{"formula": "C", "sg": "Fd-3m", "case": "interstitial F, charge -1, no free-carrier scattering, 1e20 defects/cm³", "xc": "HSE06 (partly with r2SCAN force constants) + T-matrix and Boltzmann transport", "remark": "the same calculation in r2SCAN missed its lab check on dopants that give free carriers; from a small supercell, whose images affect the defect strongly; rough, as an atom is too loosely held to be harmonic", "mean phonon-defect scattering rate from the force-constant change alone (4 THz) [ns⁻¹]": 0.92, "mean phonon-defect scattering rate from the force-constant change alone (6 THz) [ns⁻¹]": 27, "mean phonon-defect scattering rate from the force-constant change alone (8 THz) [ns⁻¹]": 150, "mean phonon-defect scattering rate from the force-constant change alone (12 THz) [ns⁻¹]": 60, "mean phonon-defect scattering rate from the force-constant change alone (16 THz) [ns⁻¹]": 89, "mean phonon-defect scattering rate from the force-constant change alone (24 THz) [ns⁻¹]": 110}
{"formula": "bare anatase TiO2(101)", "case": "ordered monolayer of the phosphonic acid C11H26NO3P (R-PO(OH)2 → RPO3H* + H*, R = 11-aminoundecyl, H* on a surface anion), 3.45 molecules per nm², 2 per cell", "xc": "BEEF-vdW on rev-vdW-DF2 geometries", "remark": "not checked against measurements", "reaction energy per molecule (from the uncoated surface and the gas, negative if favourable) [eV]": -2.40}
{"formula": "Al-P bond breaking by H3PO4(aq) in AlP modeled as an AlCl2(H2O)-PH2 cluster", "case": "1 M etchant, 3 extra explicit solvent waters, competing path to the lowest found, bond from metal to incoming group forms first", "xc": "LC-ωPBE-D3(BJ)/SMD//B3LYP-D4", "remark": "this method missed its lab check; rough, as a constrained structure stands in for a saddle; the metal has fewer neighbors than in many solids, so may react far more easily than its film; the metal may hold too few waters; ωB97M-V's barriers on metals are below measured ones", "Gibbs energy barrier at 25 °C (largest rise from the reactants or any minimum reached first) [kJ/mol]": 49.0}
{"formula": "a single Mn adatom at an A step (with a square microfacet) of Zn(0001)", "xc": "transition-state theory on r2SCAN+rVV10", "remark": "this method missed its lab check on barriers; the adatom is metastable, as it's lower once it enters or rearranges the surface", "rate per path of hopping along the step's foot (25 °C) [s⁻¹]": 2.8e+10, "rate per path of hopping along the step's foot (100 °C) [s⁻¹]": 7.1e+10}